DFT results

DFT (PBEsol) predicts that ordered InP0.25As0.25Sb0.5 (space group Ama2) has an energy per atom referenced to the I-42m atomic arrangement of 0.293 meV atom⁻¹.

DFT (PBEsol) predicts that FeUSe3 (space group Cmcm) has a ρ_calc of 9.477 g/cm3, a ⟨d_NN⟩ of 2.514 angstrom and a lattice parameter a of 3.815 angstrom.

TASK predicts that Cd3BeS4 (space group I-42m) (-1% uniaxial deformation along [110]) has a reciprocal of the direction-averaged inverse hole effective mass of 0.494 m_e.

PET-OMAD-S (machine-learned potential) gives Rh3Pt5 (space group I-4m2) a min. optical phonon freq. at Γ (imag. as negative) of 91.24 cm^-1.

r2SCAN meta-GGA gives BiYbO2 (space group R-3m) a volume per atom of 17.0 Å³ per atom.

r2SCAN meta-GGA predicts that Al2Ga3In2P7 (space group R3m) (-1.5% uniaxial deformation along [1-100]) has a volume per atom of 21.6 Å³ per atom.

vdW-DF2 gives NbCsRb2O4 (space group Aem2) a reciprocal of the direction-averaged inverse hole effective mass of 3.051 m_e.

MS1 predicts that CrCa2O4 (space group I4/mmm) (FM) has a volume per atom of 11.9 Å³ per atom.

WC gives Cs3ScF6 (space group Fm-3m) a formation energy per atom of -3.48 eV atom⁻¹.

HSE06+D3 gives SeBr3 (space group Cm) (at 2 GPa) a theoretical minimum direct band gap of 2.285 eV.

PET-OMat-S (machine-learned potential) gives Mo3Ba2O8 (space group C2/m) a min. optical phonon freq. at Γ (imag. as negative) of -442.2 cm^-1.

PBEsol+DMFT predicts that Ni7Fe6Mn (space group P4/mmm) has a theoretical energy band gap of 0.00 eV.